Computed values

MACE-MPA-0 (machine-learned potential) run on triclinic CuAg2AsO4 (space group P1, no. 1) finished: ΔHf = -0.78 eV/atom
DFT-PBEsol run on trigonal SnCd2S2Se (space group P3m1, no. 156), neutral missing Sn atom, 24-atom supercell, referenced to the pure elements (remark: doubtful) finished: E_form = 0.98 eV
DFT (r2SCAN) run on tetragonal Bi2YbO4Br (space group P4/mmm, no. 123), neutral interstitial Br, 32-atom simulation cell finished: largest displacement magnitude among host-lattice atoms = 1.098 Å
DFT (r2SCAN) run on orthorhombic Sc3As2S(010) (space group Immm, no. 71), t_film = 10.7 Å finished: electron work function = 3.47 eV
PBEsol+DMFT run on γ′-PtFe3N finished: largest paramagnetic-state d-shell local moment at long times = 2.079 μB, largest instantaneous d-electron local moment = 2.532 μB
OFR2 run on tetragonal ordered IrGa0.75Al0.25 (space group P4/mmm, no. 123), neutral H interstitial, 32-atom supercell, referenced to the pure elements (remark: doubtful: it includes the strain energy of another functional's geometry) finished: E_form = 1.05 eV
SG4 run on rhombohedral In2Mg2Sr2Ba(11-20) (space group R-3m, no. 166), t_film = 10.4 Å finished: electron work function = 2.95 eV
DFT-PBEsol run on Be3Nb (space group R-3m) finished: near-Fermi-level density of states (DOS, window half-width ≈ 0.4 eV) = 0.333 states/eV per atom